DFT results

Formula, Space group, Case, Functional, Remark, Result, experimental value
tetragonal Ni2CdZn2Se5, "I-4m2, #119", -, r²SCAN, -, calculated band gap 0.00 eV, -
orthorhombic MnCr6Al6, "Immm, #71", -, WC, -, calculated band gap 0.00 eV, -
cubic ScNi4Cu, "F-43m, #216", -, PBEsol+DMFT, -, largest lasting moment of a d shell in the paramagnet 0.135 μB; largest instantaneous moment of a d shell 1.008 μB; mass enhancement of the quasiparticles 1.548, -
rhombohedral H4SnNCl3, "R3, #146", -, r2SCAN+rVV10, -, lattice constant a 7.287 Å; lattice constant c 11.25 Å; density 2.341 g/cm³; mean distance to the nearest neighbour 1.606 Å, -
Ga4Al3P2As5, Imm2, -, PET-OMAD-S (machine-learned potential), -, volume 22.0 Å³/atom, -
tetragonal La2MnZnAs2S2, "P-4m2, #115", under biaxial strain of +0.5% in the (100) plane, PBEsol+DMFT, -, largest lasting moment of a d shell in the paramagnet 4.577 μB; largest instantaneous moment of a d shell 4.627 μB, -
trigonal Sr6IrO, "P-31m, #162", "+1.6% strain along the [0001] axis, no transverse cell relaxation", HISS, -, "density of states within about 0.2 eV of the Fermi level 0.572 states/eV per atom; energy relative to the unstrained cell 2.117 meV/atom; uniaxial stress, positive in tension 0.994 GPa", -
hexagonal Ti3Co3GeSi2, "P-6, #174", under uniaxial strain of +1.5% in the [0001] direction, WC, -, density of states within about 0.2 eV of the Fermi level 0.715 states/eV per atom, -
rhombohedral V6C3P, "R3, #146", -, GGA-PBEsol, -, volume 10.9 Å³/atom, -
hexagonal Ti5Pb3, "P63/mcm, #193", "+2.4% strain along the [0001] axis, no transverse cell relaxation", rSCAN, -, calculated band gap 0.00 eV, -
hexagonal ZrTaSi, "P-62m, #189", -, rev-vdW-DF2, -, calculated band gap 0.00 eV, -
La3Y2LuO9, P3m1, "-2.25% biaxial strain in the (10-10) plane, other dimensions held", r²SCAN, -, calculated band gap 3.80 eV, -
tetragonal AgHg2AlSe4, "I-42m, #121", -, r²SCAN, -, volume 27.0 Å³/atom, -
Rb2NiBr5, I4mm, -, DFT-LDA, doubtful: the gap is so narrow that the bands may be crossed or inverted, calculated band gap 0.08 eV, -
CsCl-type cobalt monosilicide, "Pm-3m, #221", ferromagnetically ordered, GGA-PBEsol, -, volume 10.5 Å³/atom, -
cubic LiAlC4N4, "P-43m, #215", -, GGA-PBEsol, -, bulk modulus 25 GPa, -
Mg2Pb2P3As, C2, -, HSE, -, elastic Debye temperature 251.6 K, -
AgGaSe2, P3m1, -, GGA-PBEsol, -, formation energy -0.29 eV/atom, "AgGaSe2 (I-42d): formation enthalpy -239.4 kJ/mol (298 K, EMF)"
rhombohedral PoSe2, "R-3m, #166", -, rev-vdW-DF2, -, formation energy -0.11 eV/atom, -
tetragonal FeCo2PtN, "P4/mmm, #123", under biaxial strain of -2% in the (001) plane, GGA-PBEsol, -, lattice constant a 3.664 Å; lattice constant c 3.878 Å; density 12.21 g/cm³; mean distance to the nearest neighbour 2.005 Å; shortest distance from Fe to its first shell of neighbours 1.939 Å; longest distance from Fe to its first shell of neighbours 1.939 Å, -
cubic TaCoNiGa, "F-43m, #216", -, HSE, "doubtful: a missing or small moment may come from starting with too little spin, or none", density of states within about 0.2 eV of the Fermi level 0.710 states/eV per atom; mean Fermi velocity 2.942 10⁵ m/s, -
beta-dichromium nitride, "P-31m, #162", under uniaxial strain of -2.4% in the [0001] direction, r²SCAN, -, calculated band gap 0.00 eV, "unstrained Cr2N (P-31m): band gap 0 eV (metallic, no gap)"
zinc blende beryllium selenide, -, under biaxial strain of -3% in the (111) plane, GFN1-xTB (tight binding), -, "energy relative to the unstrained cell 23.31 meV/atom; mean in-plane stress, positive in tension -7.771 GPa", -
monoclinic SnNbPt2Se8, "P2/m, #10", -, HSE, doubtful: it includes the strain energy of another functional's geometry, formation energy -0.50 eV/atom, -
tetragonal TiTa4Re5, "P4/mmm, #123", -, HSE, -, elastic constant C33 513.2 GPa; elastic constant C44 121.7 GPa; Poisson's ratio (Hill average) 0.294; longitudinal speed of sound in a polycrystal 5.177 km/s; transverse speed of sound in a polycrystal 2.795 km/s; elastic Debye temperature 369.5 K, -
trigonal AuPd2AgSn2, "P3m1, #156", -, AM05, -, volume 17.5 Å³/atom, -
trigonal Ba2SrFe3O9, "P-3m1, #164", -, HISS, -, net magnetic moment 0.80 μB/atom, -
tetragonal Mg4BiSe2Cl, "I4/mmm, #139", -, r²SCAN, -, density 4.630 g/cm³; mean distance to the nearest neighbour 2.800 Å; lattice constant a 5.600 Å; lattice constant c 11.43 Å; mean distance from the Mg site to its 6 nearest neighbours 2.819 Å, -
orthorhombic Nb4Au, "Fmmm, #69", -, HLE17, -, calculated band gap 0.00 eV, -
hexagonal CoPd5, "P-62m, #189", "spiral magnetic structure, 120° turn angle", DFT-LDA, -, density of states within about 0.4 eV of the Fermi level 1.569 states/eV per atom; largest spin moment on one atom 2.202 μB; energy relative to the parallel start 88.49 meV per Co atom, -
rhombohedral MnFeCo4Ga2, "R-3m, #166", "R-3m-ordered, unlike-pair fraction 50%", r²SCAN, -, volume 11.6 Å³/atom, -
trigonal CoCu, "P-3m1, #164", P = 10 GPa, r²SCAN, -, density of states within about 0.2 eV of the Fermi level 0.575 states/eV per atom; spin polarisation near the Fermi level -54.43 %; largest spin moment on one atom 1.825 μB, -